DFT results

reaction Ru(hfac)2(CO)2(g) + Si2H6(g) → Ru(s) + 2 SiH3OC(CF3)(CHC(CF3)(O))(g) + 2 CO(g), hfac: hexafluoroacetylacetonate; RPBE//rev-vdW-DF2 (remark: this method missed its lab check, putting depositions too far uphill); reaction energy (electronic) 1.22 eV; Gibbs free energy change at 200 °C for gaseous reactants and products each at 1 bar -0.63 eV; Gibbs free energy change at 300 °C for gaseous reactants and products each at 1 bar -1.00 eV; Gibbs free energy change at 400 °C for gaseous reactants and products each at 1 bar -1.36 eV